DFT results

an O vacancy with added N near the interface of amorphous HfO₂ on monolayer WS₂ (1.1 Å deep in a-HfO₂, measured from interface 1) was studied in r2SCAN+rVV10 (remark: one site in one model; the defect moves or rebonds away from this site; a lower structure may be missing; not checked against measurements), where its passivation energy with atoms taken from or released to N₂ molecules, E_F at mid-gap of 1L WS₂ (negative exothermic) equals 2.09 eV and its passivation reaction energy (negative if exothermic) from NH3, releasing 3/2 H2 (Fermi level at mid-gap of monolayer WS2) equals 3.08 eV.